Computed values

compound & space group & method & colour CIELAB (L*) & colour CIELAB (a*) & colour CIELAB (b*) & colour CIELAB (C*) \\
\hline
Ag2TeSe2 & C2/m & r2SCAN+rVV10 & 74 & -2 & -4 & 4 \\
orthorhombic SrAgZn$_2$Sn & #44 & r2SCAN & 79 & -2 & 1 & 2 \\
rhombohedral Ca$_3$Pt$_8$In & #160 & r2SCAN & 80 & 0.00 & 1 & 1 \\
ZrNi2In5 & I4/mmm & r2SCAN & 78 & 1 & 0.00 & 1 \\
orthorhombic SrAg$_5$Ga$_7$ & #44 & r2SCAN & 87 & 0.00 & 1 & 1 \\
Ti5Sb & P-62m & r2SCAN & 80 & 0.00 & 1 & 1 \\
VCr2Ru & F-43m & r2SCAN & 82 & 1 & 1 & 2 \\
orthorhombic YCuZn$_3$ & #63 & r2SCAN & 86 & 1 & 23 & 23 \\
tetragonal HfNb$_2$Si$_2$ & #127 & r2SCAN & 77 & -1 & 4 & 4 \\
hexagonal CaGaAl & #187 & r2SCAN & 83 & -2 & 20 & 20 \\
monoclinic Nb$_8$C$_3$N$_2$ & #12 & r2SCAN & 77 & -1 & 1 & 2 \\
hexagonal ScAgAl & #194 & r2SCAN & 75 & 6 & 9 & 11 \\
orthorhombic Zr$_2$Ni$_4$Al$_3$ & #64 & r2SCAN & 79 & 1 & 5 & 5 \\
La2Rh4Sn3Bi & P-4m2 & r2SCAN & 74 & -1 & 4 & 4 \\
tetragonal MgSn$_3$Te$_4$ & #123 & r2SCAN+rVV10 & 82 & 11 & 0.00 & 11 \\
orthorhombic CeNi$_4$Si & #65 & r2SCAN & 82 & 1 & 7 & 7 \\
monoclinic Pd$_2$Pt$_8$Ge & #12 & r2SCAN & 87 & -1 & 4 & 4 \\
hexagonal YPd$_3$Cu$_2$ & #191 & r2SCAN & 83 & 0.00 & 1 & 1 \\
orthorhombic Cu$_2$Zn$_4$Al & #65 & r2SCAN & 89 & 0.00 & 0.00 & 0.00 \\
hexagonal dicobalt arsenide & #189 & r2SCAN & 78 & -1 & 2 & 2 \\
hexagonal BaAuGa & #187 & r2SCAN & 80 & -3 & 3 & 4 \\
monoclinic tricopper silicide & #12 & r2SCAN & 84 & 1 & 0.00 & 1 \\
Ca2MgZn4Al3 & P-4m2 & r2SCAN & 80 & -5 & 2 & 5 \\
Pd3PtCu12 & P4/mmm & r2SCAN & 83 & 1 & 7 & 7 \\
monoclinic Mg$_6$Ir$_3$Zn & #12 & r2SCAN & 76 & 0.00 & 2 & 2 \\
orthorhombic CaNi & #63 & r2SCAN & 76 & 1 & -2 & 3 \\
MgZn2-type Li$_2$Ca & - & r2SCAN & 96 & 0.00 & 3 & 3 \\
tetragonal TaPd$_9$Zn$_2$ & #123 & r2SCAN & 85 & -3 & 4 & 5 \\
Ba4AsSBr2 & P2/m & r2SCAN+rVV10 & 46 & -6 & -1 & 6 \\
orthorhombic CaAl & #63 & r2SCAN & 81 & 0.00 & 4 & 4 \\
tetragonal NbSiTe & #129 & r2SCAN+rVV10 & 71 & -3 & -2 & 4 \\
ikunolite (Bi$_4$S$_3$) & - & r2SCAN+rVV10 & 71 & 1 & -9 & 9 \\